First-principles data

Q: What does r²SCAN-D4 give for Cd(fluoropyrazine)(pyrazine)TaOF5?
A: The binding of CO2 is 45.5 kJ/mol and the binding of C2H2 is 48.9 kJ/mol.

Q: What does r²SCAN-D4 give for Cu on Al in CHA-type silica with 0 Ge?
A: The binding of CO2 is 40.5 kJ/mol, the density is 1.63 g/cm³ and the largest sphere that passes is 3.2 Å.